Simulation summary

Crystal  System  Theory  Remark  Energy measured from that of the AbA BcB registry [meV per unit cell]  Distance from the top atomic plane of the lower layer to the bottom atomic plane of the upper layer [Å]
WSSe (S-W-Se upward) atop WSSe (Se-W-S upward) in the stacking halfway from AbA BcB to AbA CaC  at +4% biaxial strain, sites lettered from the bottom, anions in capitals  rev-vdW-DF2  not checked against measurements; sensitive to the choice of valence shells  19.01  3.071